DFT results

AuCuO [No. 67]; PBE+U; m_h* (harmonic average over directions): 0.200 m0
MgZnO2 [No. 164], +2.4% [11-20] uniaxial strain, lateral dimensions fixed; r²SCAN+D3(BJ)-ATM; m_h* (harmonic average over directions): 1.333 m0; E_strain: 5.381 meV atom⁻¹; axial stress under uniaxial loading (tensile positive): 7.420 GPa